Simulation summary

HgAsN [P3m1]; LDA; E_form: 0.23 eV per atom